First-principles data

We ran HSE06 ΔSCF on r2SCAN+rVV10 geometries on an O atom (bonded to C and In; accepting an H bond from O; one of 6 alike) of intact adsorbed In(acac)3 on hydroxylated alpha-phase Al2O3 (0001) with 15.3 × 10¹⁴ bridging OH groups per cm² (surface coverage 0.73 nm⁻²) (remark: its lab check passed, but had no case like this) and found that its binding energy Eb of the oxygen 1s level with respect to the vacuum level of the surface without adsorbates (calibrated to one measured line) is 535.80 eV and its O 1s relative binding energy (substrate line set to zero) is 1.65 eV. We ran PBEsol ΔSCF on r2SCAN geometries on an O atom (bonded to 5 Al at 1.97 to 2.13 Å; 4.7 Å into the amorphous Al2O3 from the electrode's outer plane) in a stack of amorphous Al2O3 between Pt(111) electrodes (remark: atoms' shifts narrowly missed their lab check; one small model of the interface; the oxide's binding energies are probably too high) and found that its Fermi-level-referenced O 1s binding energy (calibrated with one measured line) is 530.95 eV.